DFT results

orthorhombic NaTlS (Pnma, orthorhombic); DFT-PBEsol; magnetic moment 0.00 μB/atom
VOF3 (R-3); DFT-r2SCAN; magnetic moment 0.00 μB/atom
tetragonal copper aluminum dioxide (CuAlO2) (I-42d, tetragonal); DFT-r2SCAN; magnetic moment 0.00 μB/atom
Cd3I5Cl (P31m); rev-vdW-DF2; formation energy -0.67 eV/atom
triclinic Au2Cr3Hf4Si3O24 (P1, triclinic); DFT-r2SCAN; energy above competing phases 82 meV/atom
In3BrCl3 (Pm-3m); r2SCAN+rVV10; volume 30.9 Å³/atom
trigonal Y3GeS2 (P3112, trigonal); DFT-r2SCAN; density 4.91 g/cm³; energy above competing phases -11 meV/atom; cohesive energy 5.64 eV/atom; states at Fermi level 0.24 per eV per atom
tetragonal cadmium germanium nitride (CdGeN2) (I-42d, tetragonal); DFT-HSE06; magnetic moment 0.00 μB/atom
In2BiTe (P4/mmm); r2SCAN+rVV10; density 7.89 g/cm³; energy above competing phases 32 meV/atom; cohesive energy 2.79 eV/atom; states at Fermi level 0.36 per eV per atom
tetragonal CaCu2Ga8 (I4/mmm, tetragonal), (114) facet; DFT-r2SCAN; work function 4.17 eV
rhombohedral CaLaSe2 (R-3m, rhombohedral); DFT-r2SCAN; density 5.14 g/cm³; cohesive energy 5.01 eV/atom; states at Fermi level 0.43 per eV per atom
MoON (Pmmn); DFT-r2SCAN; magnetic moment 0.00 μB/atom
IrGe2 (Fm-3m); r2SCAN+rVV10; volume 17.1 Å³/atom
tetragonal NbMo3N (P4/nmm, tetragonal); DFT-r2SCAN; formation energy -0.53 eV/atom
monoclinic BaSn3S4 (Pm, monoclinic); phonons at Γ and the response to a field (r2SCAN+rVV10); static permittivity, as AMSET was given it 24.3; polar phonon's effective energy 25 meV
orthorhombic Si2As2O7 (Fdd2, orthorhombic); DFT-r2SCAN; formation energy -2.18 eV/atom
tetragonal PtGe2O6 (P42/mnm, tetragonal); DFT-HSE06; computed band gap 3.37 eV
tetragonal CaY3O2N2 (I4/mmm, tetragonal); DFT-r2SCAN; least plasma energy over polarisations 3.94 eV; ratio of the second-greatest to the greatest of the three principal plasma energies 1; share of sunlight that a flat surface absorbs 47 %; transmittance of daylight through a film 10 nm thick 96 %; plasmonic quality −ε1/ε2 at 633 nm 0.54; reflectance at 633 nm 34 %
hexagonal Y2Sc2Zr2BeB11 (P-6m2, hexagonal), (0001) facet; DFT-r2SCAN; surface energy 2.60 J/m2
trigonal Hf6Te2S (P-3m1, trigonal); DFT-r2SCAN; formation energy -0.70 eV/atom
PbThMo10Re2Se6S10 (P-1); DFT-r2SCAN; shear modulus 48 GPa; Young's modulus 121 GPa
BeGeN2 (P41212), (100) surface; DFT-r2SCAN; surface energy 1.49 J/m2
triclinic HgTi2O5 (P-1, triclinic); r2SCANh; volume 12.9 Å³/atom
monoclinic Sb2O2ClF (Pc, monoclinic); r2SCAN+rVV10; density 4.59 g/cm³; cohesive energy 3.82 eV/atom
tetragonal Y2Ag7O2Br7Cl2 (I4/mmm, tetragonal); DFT-r2SCAN; formation energy -1.32 eV/atom
orthorhombic MgAl2SiN4 (Pmn21, orthorhombic); DD-r2SCANH; computed band gap 6.72 eV
trigonal ThAl4C4 (P-3m1, trigonal); DFT-r2SCAN; bulk modulus 154 GPa
Y3Re7In2 (R-3m); DFT-r2SCAN; computed band gap 0.00 eV
monoclinic selenious anhydride (SeO2) (P21, monoclinic), (20-1) facet; r2SCAN+rVV10; surface energy 0.25 J/m2
trigonal LiCaMgSbTe (P3m1, trigonal); DFT-r2SCAN; density 3.85 g/cm³; energy above competing phases 18 meV/atom; cohesive energy 3.21 eV/atom
rhombohedral Lu3Mg2N4 (R-3m, rhombohedral); DFT-PBEsol; density 9.20 g/cm³; energy above competing phases 135 meV/atom; states at Fermi level 0.10 per eV per atom
tetragonal AlSi2Se6 (I-42d, tetragonal); r2SCAN+rVV10; shear modulus 13 GPa; Young's modulus 33 GPa